Simulation summary

DFT (r2SCAN) predicts that monoclinic Pb2SnTe4Zn (#6) has a mean electron mass of 0.35 m_e.

TASK gives trigonal Ca2F2Se (#164) (in the Ca2SF2 lattice) a mean electron mass of 0.78 m_e.